Simulation summary

According to r2SCAN with spin–orbit coupling, holes in AgV3O8 (P2_1/m) (remark: The undoped crystal's own electrons and holes change the coefficient by 10 μV/K or more up to 10¹⁸ per cm³ at 600 K and up to 10²⁰ at 900 K, and the second set's often at heavier doping and lower temperature too. Those values, of which some even have their sign reversed, hang on the gap, and on giving electrons and holes the same relaxation time. r2SCAN usually makes a gap too narrow. HSE06 gives these bands a gap of 2.04 eV; The holes are so heavy that they may hop rather than move in bands, which the calculation assumes) has a Seebeck coefficient at 900 K (doping 1e+18 per cm³) of -404 μV/K, a Seebeck coefficient at 900 K (doping 1e+19 per cm³) of -144 μV/K, a Seebeck coefficient at 900 K (doping 1e+20 per cm³) of 401 μV/K and a Seebeck coefficient at 900 K (doping 1e+21 per cm³) of 232 μV/K. According to HSE06 with spin–orbit coupling, holes in AgBS2 (I-42d) has a Seebeck coefficient at 900 K (doping 1e+18 per cm³) of 817 μV/K, a Seebeck coefficient at 900 K (doping 1e+19 per cm³) of 619 μV/K, a Seebeck coefficient at 900 K (doping 1e+20 per cm³) of 421 μV/K and a Seebeck coefficient at 900 K (doping 1e+21 per cm³) of 229 μV/K. At the r2SCAN with spin–orbit coupling level, holes in Li4Ba3Sn8 (C2/m) (remark: The undoped crystal's own electrons and holes change the coefficient by 10 μV/K or more up to 10²⁰ per cm³ at 300 K, up to 10²¹ at 600 K and up to 10²¹ at 900 K, and the second set's often at heavier doping and lower temperature too. Those values, of which some even have their sign reversed, hang on the overlap, and on giving electrons and holes the same relaxation time. r2SCAN can close a real gap. HSE06 gives these bands no gap) shows a Seebeck coefficient at 900 K (doping 1e+18 per cm³) of -41 μV/K, a Seebeck coefficient at 900 K (doping 1e+19 per cm³) of -41 μV/K, a Seebeck coefficient at 900 K (doping 1e+20 per cm³) of -37 μV/K and a Seebeck coefficient at 900 K (doping 1e+21 per cm³) of 28 μV/K. According to HSE06 with spin–orbit coupling, holes in Zn3Mo2O9 (P21/m) has a Seebeck coefficient at 900 K (doping 1e+18 per cm³) of 730 μV/K, a Seebeck coefficient at 900 K (doping 1e+19 per cm³) of 532 μV/K, a Seebeck coefficient at 900 K (doping 1e+20 per cm³) of 334 μV/K and a Seebeck coefficient at 900 K (doping 1e+21 per cm³) of 138 μV/K. According to HSE06 with spin–orbit coupling, holes in α-NaVO3 (C2/c) (remark: The holes are so heavy that they may hop rather than move in bands, which the calculation assumes) has a Seebeck coefficient at 900 K (doping 1e+18 per cm³) of 868 μV/K, a Seebeck coefficient at 900 K (doping 1e+19 per cm³) of 669 μV/K, a Seebeck coefficient at 900 K (doping 1e+20 per cm³) of 471 μV/K and a Seebeck coefficient at 900 K (doping 1e+21 per cm³) of 274 μV/K. At the r2SCAN with spin–orbit coupling level, holes in CuAlTeS (I2_12_12_1) (remark: The undoped crystal's own electrons and holes change the coefficient by 10 μV/K or more up to 10¹⁸ per cm³ at 900 K, and the second set's often at heavier doping and lower temperature too. Those values hang on the gap, and on giving electrons and holes the same relaxation time. r2SCAN usually makes a gap too narrow. HSE06 gives these bands a gap of 1.65 eV) shows a Seebeck coefficient at 900 K (doping 1e+18 per cm³) of 747 μV/K, a Seebeck coefficient at 900 K (doping 1e+19 per cm³) of 583 μV/K, a Seebeck coefficient at 900 K (doping 1e+20 per cm³) of 387 μV/K and a Seebeck coefficient at 900 K (doping 1e+21 per cm³) of 200 μV/K. At the HSE06 with spin–orbit coupling level, electron carriers in Ba3Te2O9 (P6_3/mmc) shows a Seebeck coefficient at 900 K (doping 1e+18 per cm³) of -534 μV/K, a Seebeck coefficient at 900 K (doping 1e+19 per cm³) of -338 μV/K and a Seebeck coefficient at 900 K (doping 1e+20 per cm³) of -155 μV/K. At the r2SCAN with spin–orbit coupling level, holes in AgZnAsS3 (Cc) shows a Seebeck coefficient at 900 K (doping 1e+18 per cm³) of 763 μV/K, a Seebeck coefficient at 900 K (doping 1e+19 per cm³) of 564 μV/K, a Seebeck coefficient at 900 K (doping 1e+20 per cm³) of 367 μV/K and a Seebeck coefficient at 900 K (doping 1e+21 per cm³) of 176 μV/K. According to HSE06 with spin–orbit coupling, holes in ZnSb2 (P2_1/c) has a Seebeck coefficient at 900 K (doping 1e+18 per cm³) of 425 μV/K, a Seebeck coefficient at 900 K (doping 1e+19 per cm³) of 372 μV/K, a Seebeck coefficient at 900 K (doping 1e+20 per cm³) of 184 μV/K and a Seebeck coefficient at 900 K (doping 1e+21 per cm³) of 51 μV/K. At the HSE06 with spin–orbit coupling level, electron carriers in Na2SiO3 (Cmc2_1) shows a Seebeck coefficient at 900 K (doping 1e+18 per cm³) of -541 μV/K, a Seebeck coefficient at 900 K (doping 1e+19 per cm³) of -344 μV/K and a Seebeck coefficient at 900 K (doping 1e+20 per cm³) of -161 μV/K. According to HSE06 with spin–orbit coupling, electron carriers in CuHg2GaS4 (I-4) has a Seebeck coefficient at 900 K (doping 1e+18 per cm³) of -372 μV/K, a Seebeck coefficient at 900 K (doping 1e+19 per cm³) of -191 μV/K and a Seebeck coefficient at 900 K (doping 1e+20 per cm³) of -69 μV/K. At the HSE06 with spin–orbit coupling level, electron carriers in Ca5GeSe6 (C2/m) shows a Seebeck coefficient at 900 K (doping 1e+18 per cm³) of -634 μV/K, a Seebeck coefficient at 900 K (doping 1e+19 per cm³) of -436 μV/K, a Seebeck coefficient at 900 K (doping 1e+20 per cm³) of -242 μV/K and a Seebeck coefficient at 900 K (doping 1e+21 per cm³) of -78 μV/K.